## ScHf$_2$Ga$_2$ (P4/mbm, No. 127)
r2SCAN meta-GGA results
shear elastic modulus: 73.6 GPa
E-modulus: 182 GPa
Poisson ratio: 0.24
density: 9.26 g cm⁻³
bulk modulus: 115 GPa
A^U: 0.69

## Zr$_5$Mn$_4$Ni (P4/mmm, No. 123)
r2SCAN meta-GGA results
shear elastic modulus: 46.6 GPa
E-modulus: 120 GPa
Poisson ratio: 0.28
density: 6.65 g cm⁻³
bulk modulus: 91.6 GPa
A^U: 0.68

## HfCr$_5$P$_3$ (P2$_1$/m, No. 11)
r2SCAN meta-GGA results
shear elastic modulus: 89.4 GPa
E-modulus: 215 GPa
Poisson ratio: 0.20
density: 7.37 g cm⁻³
bulk modulus: 119 GPa
A^U: 0.09

## Ta2W3Mo4 (P-3m1)
r2SCAN meta-GGA results
shear elastic modulus: 126 GPa
E-modulus: 328 GPa
Poisson ratio: 0.30
density: 14.8 g cm⁻³
bulk modulus: 276 GPa
A^U: 0.23

## NaPd$_3$Si$_2$ (Imm2, No. 44)
r2SCAN meta-GGA results
shear elastic modulus: 51.6 GPa
E-modulus: 135 GPa
Poisson ratio: 0.31
density: 6.75 g cm⁻³
bulk modulus: 110 GPa
A^U: 0.38
experiment: density = 6.68 g/cm³ (orthorhombic, directly measured, not X-ray density)

## Mg2TaMoO6 (P21/m)
r2SCAN+U results
shear elastic modulus: 86.7 GPa
E-modulus: 225 GPa
Poisson ratio: 0.30
density: 6.42 g cm⁻³
bulk modulus: 183 GPa
A^U: 0.40

## TiTaMnRu (F$\bar{4}$3m, No. 216)
r2SCAN meta-GGA results
shear elastic modulus: 118 GPa
E-modulus: 305 GPa
Poisson ratio: 0.29
density: 11.1 g cm⁻³
bulk modulus: 241 GPa
A^U: 0.45

## CaLaTe$_2$ (R$\bar{3}$m, No. 166)
r2SCAN+rVV10 results
shear elastic modulus: 27.3 GPa
E-modulus: 69.4 GPa
Poisson ratio: 0.27
density: 5.52 g cm⁻³
bulk modulus: 50.1 GPa
A^U: 2.1

## Ba$_3$BiHf$_2$O$_9$ (P$\bar{3}$m1, No. 164)
r2SCAN meta-GGA results
shear elastic modulus: 88.4 GPa
E-modulus: 221 GPa
Poisson ratio: 0.25
density: 8.11 g cm⁻³
bulk modulus: 149 GPa
A^U: 0.14

## ScMgRhSn (F$\bar{4}$3m, No. 216)
r2SCAN meta-GGA results
shear elastic modulus: 37.2 GPa
E-modulus: 100 GPa
Poisson ratio: 0.35
density: 6.81 g cm⁻³
bulk modulus: 113 GPa
A^U: 6.3

## CaPdCuSi$_2$ (I$\bar{4}$m2, No. 119)
r2SCAN meta-GGA results
shear elastic modulus: 51.6 GPa
E-modulus: 134 GPa
Poisson ratio: 0.30
density: 5.27 g cm⁻³
bulk modulus: 108 GPa
A^U: 0.23

## Hf$_3$TaC$_2$As$_2$ (P3m1, No. 156)
r2SCAN meta-GGA results
shear elastic modulus: 123 GPa
E-modulus: 304 GPa
Poisson ratio: 0.24
density: 12.1 g cm⁻³
bulk modulus: 193 GPa
A^U: 0.37